Computed values

amorphous InGaZnO4 of low density (4.75 g/cm³), O atom (bonded to 1 In and 2 Zn at 1.92 to 2.05 Å), defect-free, quenched sample 6
functional: LAK on r2SCAN geometries
remark: such values missed their lab check; a learned potential made the glass
quadrupole coupling C_Q of ¹⁷O: 5.00 MHz

amorphous InGaZnO_x (In/Ga/Zn molar ratio 2/1/2), O atom (bonded to 1 In, 1 Ga and 1 Zn; 3.39 Å from the defect) at an O vacancy holding one H (charge +1; as H on metal; the missing O was bonded to 3 In; nearest metals In at 2.1 Å, In at 2.1 Å, In at 2.6 Å, In at 3.3 Å and Zn at 3.5 Å)
functional: r²SCAN
remark: such values missed their lab check; a learned potential made the glass
quadrupole coupling C_Q of ¹⁷O: 3.65 MHz
field-gradient asymmetry η: 0.75

amorphous In-Zn-O with In:Zn = 2:1, O atom (bonded to 4 In; 3.19 Å from the defect) at an O vacancy holding one H (charge -1; as H on metal; the missing O was bonded to 3 In; nearest metals In at 1.5 Å, In at 2.1 Å, In at 2.4 Å, Zn at 2.4 Å and In at 3.6 Å)
functional: HSE06 on r2SCAN geometries
remark: such values missed their lab check; a learned potential made the glass; it may ionize in a larger cell; metals trap two of the electrons, and in HSE06 such forms are almost never as stable as charge +1; includes a lasting rearrangement of the glass
quadrupole coupling C_Q of ¹⁷O: -1.84 MHz

amorphous InGaZnO_x (In/Ga/Zn molar ratio 1/2/1), O atom (bonded to 1 In and 2 Ga; 3.72 Å from the defect) at an O vacancy holding one H (charge +1; as H on metal; the missing O was bonded to 1 In and 2 Ga; nearest metals Ga at 1.9 Å, In at 2.0 Å, Ga at 2.9 Å, In at 3.1 Å and Zn at 3.3 Å)
functional: LAK on r2SCAN geometries
remark: such values missed their lab check; a learned potential made the glass; includes a lasting rearrangement of the glass
quadrupole coupling C_Q of ¹⁷O: 5.57 MHz